Co2TlSe2 (I4/mmm)
functional: GGA-PBEsol
net magnetic moment: 0.32 μB/atom

La3CoGa3Ge2 (P-62m), (10-10) surface, 18.6 Å film
functional: r²SCAN
work function: 2.63 eV